Simulation summary

compound	functional	activation barrier from the adsorbed reactant [eV]
EtCp–SiH$_2$ bond cleavage in adsorbed cyclo[C(CH$_2$CH$_3$)(SiH$_2$)CHCHCHCH] on Si-terminated CoSi$_2$(111) (both fragments adsorbed)	RPBE//rev-vdW-DF2	0.50